DFT results

transition-state theory on HSE06-D3(BJ)//r2SCAN+rVV10 run on α-cristobalite SiO2(101) with 4.9 single silanols per nm², reaction O-AlMeCl* + NH3 → O-AlCl(NH2)* + CH4 (co-reactant's ligand exchange; following O-H* + AlMe2Cl → O-AlMeCl* + CH4; the grafted Al is bonded to one O and one OH of the surface), 1.63 nm² cell (remark: r2SCAN+rVV10 missed its lab check on barriers) finished: decadic logarithm of the rate per available site in 1/s, from the gas phase over the barrier, at 1 Torr and 400 °C = 0.8, log10 of the rate constant in s⁻¹ from the adsorbed state at 100 °C = -5.3, log10 of the rate constant in s⁻¹ from the adsorbed state at 200 °C = -1.8, log10 of the rate constant in s⁻¹ from the adsorbed state at 300 °C = 0.6, log10 of the rate constant in s⁻¹ from the adsorbed state at 400 °C = 2.2